Simulation summary

## 4H-SiC in P63mc, B on Si's site next to Mg on Si's site, 4H polytype, charge 0, C1 symmetry
r²SCAN results
remark: the ground state's spin is unsure
shortest B–C bond length at the defect: 1.672 Å
net integrated spin magnetization: 3 μ_B